Relaxed structures from a DFT study of these cases:
- bulk polar (Pca21) HfO2; stress-free
- bulk hcp Ru; stress-free
- a shorted capacitor of polar (Pca21) HfO2 (111) between Ru(0001) electrodes; 6 cation planes thick, hcp Ru strained to fit the film, abrupt single-domain model

They can include metastable forms, forms that only their symmetry keeps from distorting, and reference structures, such as a clean host or a free molecule. Many lattices were held, and may come from another functional. Learned potentials proposed many of the starting structures, and made any amorphous part.

A periodic stack of film and electrode (2 H, 24 Hf, 48 O and 42 Ru atoms), relaxed in r2SCAN+rVV10 with its third lattice vector free:
116
Lattice="-3.4706 6.1986 0 -7.2375 0 0 1.1537 -1.2355 30.9307" pbc="T T T"
Hf -8.902 3.208 0.132
O -3.499 1.978 0.461
O -6.894 2.918 0.934
O -8.997 5.369 0.907
O -0.649 0.416 1.682
O -4.562 3.747 1.873
O -3.323 -0.012 2.031
O -1.842 3.199 2.24
Hf -3.546 2.034 2.713
O -5.46 1.16 2.752
Hf -7.26 2.09 2.847
Hf -8.625 5.255 2.952
Hf -5.137 5.321 3.043
O -6.906 4.085 3.458
O -1.757 1.209 3.777
O -3.198 5.072 3.842
O -4.098 2.544 4.595
O -8.027 5.822 4.896
O -6.813 2.1 5.012
O -5.317 5.311 5.178
O -8.936 3.277 5.641
Hf -6.992 4.123 5.683
Hf -3.5 4.2 5.782
Hf -1.395 1.166 5.865
Hf -5.135 1.243 5.975
O -6.911 -0.005 6.392
O -5.21 3.32 6.717
O -3.195 1.004 6.786
O -7.566 4.638 7.557
O -8.03 1.741 7.82
O -3.04 4.203 7.937
O -5.318 1.22 8.11
Hf -6.998 0.031 8.608
O -5.169 5.388 8.553
Hf -3.502 0.109 8.726
Hf -4.86 3.28 8.804
Hf -8.607 3.353 8.915
O -3.143 2.103 9.337
O -6.661 3.114 9.728
O -8.695 5.43 9.662
O -0.353 0.554 10.485
O -4.23 3.891 10.72
O -3.034 0.085 10.87
O -8.779 3.336 11.062
O -5.166 1.297 11.456
Hf -3.238 2.142 11.537
Hf -6.981 2.195 11.631
Hf -8.328 5.383 11.752
Hf -4.819 5.45 11.877
O -6.562 4.195 12.294
O -1.492 1.338 12.61
O -2.888 5.323 12.703
O -3.908 2.812 13.313
O -4.13 -0.15 13.609
O -6.537 2.14 13.743
O -4.987 5.481 14.084
O -8.608 3.541 14.271
Hf -6.683 4.206 14.417
Hf -3.223 4.282 14.644
Hf -1.051 1.299 14.658
Hf -4.83 1.361 14.739
O -6.483 0.14 15.311
O -2.903 1.652 15.414
O -5.026 3.378 15.461
H -7.364 5.367 15.922
H -7.38 2.581 15.961
Ru -5.831 0.453 17.451
Ru -3.047 1.443 17.485
Ru -5.116 3.25 17.53
Ru -7.184 4.987 17.541
Ru -1.08 -0.346 17.565
Ru -7.748 2.339 17.559
Ru -2.543 4.091 17.576
Ru -4.666 1.691 19.517
Ru -2.629 -0.06 19.567
Ru -7.271 0.812 19.571
Ru -2.075 2.595 19.59
Ru -6.677 3.486 19.583
Ru -4.069 4.362 19.592
Ru -8.723 5.244 19.581
Ru -1.096 -0.35 21.688
Ru -5.716 0.539 21.678
Ru -3.127 1.419 21.671
Ru -7.748 2.309 21.671
Ru -5.14 3.178 21.679
Ru -2.531 4.073 21.694
Ru -7.164 4.96 21.678
Ru -2.626 -0.075 23.809
Ru -7.278 0.817 23.823
Ru -4.666 1.697 23.812
Ru -2.052 2.593 23.836
Ru -6.692 3.454 23.829
Ru -4.075 4.357 23.843
Ru -8.721 5.232 23.823
Ru -5.724 0.533 25.911
Ru -3.117 1.413 25.908
Ru -5.117 3.172 25.94
Ru -7.149 4.96 25.913
Ru -1.096 -0.365 25.966
Ru -7.765 2.282 25.959
Ru -2.534 4.072 25.99
Ru -2.625 -0.098 27.943
Ru -4.629 1.699 27.917
Ru -6.661 3.443 27.92
Ru -5.148 -0.871 27.96
Ru -0.021 0.757 27.978
Ru -2.101 2.577 28.031
Ru -4.147 4.328 28.055
O -6.653 3.211 29.888
O 0.078 0.371 30.024
O -4.448 -0.164 30.099
O -2.137 2.92 30.15
O -4.308 4.063 30.486
Hf -4.005 1.931 30.804
Hf -2.369 4.922 30.761
Hf -6.167 4.94 30.852

A periodic stack of film and electrode (2 H, 24 Hf, 48 O and 42 Ru atoms), relaxed in r2SCAN+rVV10 with its third lattice vector free:
116
Lattice="-3.4706 6.1986 0 -7.2375 0 0 3.62 -0.4853 30.9613" pbc="T T T"
Hf -8.893 3.178 0.064
O -3.441 1.934 0.488
O -6.922 2.948 0.891
O -9.033 5.271 0.893
O -0.653 0.382 1.634
O -4.565 3.688 1.876
O -6.811 6.131 2.035
O -1.837 3.147 2.214
O -5.462 1.118 2.7
Hf -3.524 1.981 2.703
Hf -7.259 2.054 2.806
Hf -8.632 5.198 2.926
Hf -5.138 5.278 3.018
O -6.904 4.038 3.441
O -1.743 1.161 3.751
O -3.203 5.03 3.821
O -4.096 2.494 4.58
O -8.035 5.776 4.874
O -6.813 2.054 4.983
O -5.32 5.268 5.152
O -1.7 3.232 5.617
Hf -6.994 4.077 5.656
Hf -1.393 1.122 5.841
Hf -3.502 4.159 5.759
Hf -5.138 1.199 5.95
O 0.321 -0.047 6.37
O -5.213 3.28 6.692
O -3.195 0.956 6.761
O -7.565 4.594 7.534
O -0.793 1.7 7.796
O -3.04 4.164 7.915
O -5.321 1.18 8.085
O -5.171 5.349 8.531
Hf 0.238 -0.007 8.59
Hf -3.504 0.068 8.694
Hf -4.864 3.242 8.777
Hf -1.367 3.313 8.889
O -3.146 2.061 9.306
O -8.691 5.392 9.64
O -6.66 3.066 9.709
O -0.35 0.516 10.467
O -4.237 3.847 10.692
O -3.037 0.046 10.849
O -1.539 3.299 11.034
O -5.168 1.245 11.479
Hf -3.228 2.102 11.495
Hf -6.98 2.164 11.624
Hf -8.314 5.335 11.726
Hf -4.826 5.406 11.855
O -6.572 4.157 12.282
O -1.486 1.303 12.581
O -2.882 5.251 12.666
O -3.893 2.761 13.263
O -7.631 5.949 13.641
O -6.56 2.14 13.762
O -4.996 5.446 14.045
O -1.361 3.454 14.348
Hf -6.699 4.205 14.479
Hf -3.221 4.239 14.572
Hf -4.856 1.319 14.68
Hf -1.049 1.259 14.651
O 0.733 0.072 15.225
O -2.935 1.556 15.336
O -4.985 3.337 15.388
Ru 1.369 0.312 17.302
Ru -3.091 1.273 17.368
Ru -0.566 2.204 17.415
Ru -5.196 3.11 17.411
Ru -7.244 4.806 17.389
Ru -4.605 5.702 17.439
Ru -2.543 3.942 17.458
Ru -2.692 -0.223 19.441
Ru -0.072 0.684 19.444
Ru -4.718 1.546 19.392
Ru -2.092 2.433 19.471
Ru -6.745 3.344 19.466
Ru -4.114 4.211 19.467
Ru -1.517 5.103 19.465
Ru 1.477 0.394 21.546
Ru -3.176 1.263 21.541
Ru -5.182 3.024 21.545
Ru -0.548 2.153 21.561
Ru -2.577 3.921 21.567
Ru -7.21 4.811 21.558
Ru -4.614 5.696 21.553
Ru -2.696 -0.231 23.7
Ru -0.065 0.656 23.698
Ru -4.716 1.543 23.704
Ru -2.107 2.427 23.699
Ru 0.511 3.329 23.696
Ru -4.14 4.188 23.695
Ru -1.511 5.088 23.708
Ru 1.478 0.362 25.83
Ru -3.178 1.25 25.805
Ru -0.54 2.15 25.774
Ru -5.208 3.009 25.843
Ru -2.579 3.924 25.795
Ru -4.628 5.672 25.785
Ru 0.028 4.805 25.879
Ru -0.071 0.643 27.776
Ru -2.127 2.445 27.753
Ru -4.147 4.178 27.806
Ru -2.614 -0.149 27.868
Ru -4.702 1.482 27.872
Ru 0.455 3.314 27.899
Ru -1.566 5.078 27.878
H 0.391 0.587 29.339
H -2.652 2.708 29.265
O -4.325 4.055 29.79
O 2.595 1.105 29.954
O 0.299 3.59 30.068
O -1.99 0.534 30.213
O -1.861 4.751 30.529
Hf 0.082 5.617 30.743
Hf -1.504 2.603 30.871
Hf -3.718 5.642 30.897
